DFT results

| compound | system | functional | result |
|---|---|---|---|
| wurtzite Al0.75Sc0.25N with Zn on 8.33% of the cation sites and Hf on 8.33% of the cation sites | stress-free, one quasi-random Al28Sc12Hf4Zn4N48 cell | r²SCAN+rVV10 | volume per cation site 23.41 Å³; c/a ratio 1.528; mean internal parameter u 0.3953 |
| (Mg, Ti) co-doped layered hexagonal AlN with 4.17% Mg and 4.17% Ti on the cation sites, layers held flat | 0 GPa, Al44Mg2Ti2N48 quasirandom supercell, single configuration | r²SCAN+rVV10 | volume per cation site 19.65 Å³; c/a ratio 1.253 |